Calculated properties

We ran PBE+U on cubic FeSbV and found that its lowest zone-center optical phonon frequency (negative if imaginary) is 219.4 cm⁻¹.

When Mn3Ir (P63/mmc) is calculated with r2SCAN, the lowest zone-center optical phonon frequency (negative if imaginary) is -75.47 cm⁻¹.

We ran SevenNet-0 (machine-learned potential) on NO6PRb2 (Pm) and found that its lowest zone-center optical phonon frequency (negative if imaginary) is 21.93 cm⁻¹.

When CdLi2S4Si (I-4) (uniaxial strain ε = -1% along [001]) is calculated with PBE, the lowest zone-center optical phonon frequency (negative if imaginary) is 87.71 cm⁻¹ and the ε_∞ (isotropic average) is 4.624.

When 3R-MoS2 (R3m) (under an applied pressure of 1 GPa) is calculated with PBE+D3(BJ), the lowest zone-center optical phonon frequency (negative if imaginary) is 288.9 cm⁻¹.

We ran CHGNet 0.3.0 (machine-learned potential) on CrNbO10Te2 (P4) and found that its lowest zone-center optical phonon frequency (negative if imaginary) is -106.5 cm⁻¹.

When NbO6Pb2Sc (Amm2) is calculated with MACE-MPA-0 (machine-learned potential), the lowest zone-center optical phonon frequency (negative if imaginary) is 42.48 cm⁻¹.

When CuTi (P6_3/mmc) is calculated with MACE-MPA-0 (machine-learned potential), the lowest zone-center optical phonon frequency (negative if imaginary) is 95.27 cm⁻¹.

We ran r2SCAN on AlBO3 (R-3c) (same cell size and shape as CrBO3) and found that its lowest zone-center optical phonon frequency (negative if imaginary) is 278.5 cm⁻¹.

We ran optB88-vdW on Mo2Se3Te (P3m1) (-1.5% uniaxial strain along [11-20]) and found that its lowest zone-center optical phonon frequency (negative if imaginary) is 19.37 cm⁻¹.

We ran PBEsol on Ge3Si (P3m1) (+5.4% shear strain between [1-100] and [0001]) and found that its lowest zone-center optical phonon frequency (negative if imaginary) is 57.06 cm⁻¹.

When HfO5W (Pmma) is calculated with r2SCAN, the lowest zone-center optical phonon frequency (negative if imaginary) is -243.3 cm⁻¹.

We ran PBEsol on AlGaInP3 (P3m1) and found that its lowest zone-center optical phonon frequency (negative if imaginary) is 58.76 cm⁻¹.

When TaW3 (P2/m) is calculated with PBE, the lowest zone-center optical phonon frequency (negative if imaginary) is 143.2 cm⁻¹.

When SSb2SeTe (R3m) is calculated with PBE+D3(BJ), the lowest zone-center optical phonon frequency (negative if imaginary) is 48.76 cm⁻¹.

We ran PBEsol on MoSi2-type AlAu2 and found that its lowest zone-center optical phonon frequency (negative if imaginary) is 92.53 cm⁻¹.